First-principles data

Q: What does r2SCAN give for CaTeO4 (space group #60)?
A: The lattice contribution to the thermal conductivity along a at 300 K (Boltzmann transport, r2SCAN functional) is 4.97 W/m·K, the κL along b at 300 K (r2SCAN, phonon BTE) is 4.24 W/m·K, the phonon thermal conductivity along the c axis at 300 K from r2SCAN Boltzmann transport calculations is 7.74 W/m·K, the phonon mean-free-path at a normalised accumulated thermal conductivity of 0.5 at 300 K (Peierls–Boltzmann equation, r²SCAN) is 53.3 nm, the mean κ_lat at 300 K with no phonon–isotope scattering (r2SCAN phonon BTE) is 5.73 W/m·K and the Γ_4ph/Γ_total of heat-carrying phonons at 300 K (r2SCAN, BTE) is 3.4 %.

Q: What does AMSET without the carriers' screening of phonons (r2SCAN's bands fitted to HSE06's, with spin-orbit coupling) give for MgBi2Te4 (space group #166)?
A: The AMSET-calculated electron mobility μe at 900 K is 32 cm² V⁻¹ s⁻¹, the peak n-type thermoelectric power factor S²σ at 900 K from AMSET is 12.0 μW/(cm K²), the S (AMSET, ne = 10¹⁹ cm⁻³, T = 900 K) is -166 μV K⁻¹, the peak dimensionless figure of merit for electron carriers at 900 K with an assumed phonon thermal conductivity κph is 0.44, the AMSET-calculated n-type mobility at 900 K along the axis with the second-highest mobility is 45 cm² V⁻¹ s⁻¹ and the polar optical phonon scattering rate of electrons in the pure crystal at 900 K is 162.1 per ps.

Task: estimate the r2SCAN result for the (001) facet of NbHf4N4 (space group #87).
Answer: workfunction 2.9 eV

Q: What does r2SCAN give for Er2LaSi4 (space group #71)?
A: The formation energy from the elements is -0.8 eV atom⁻¹.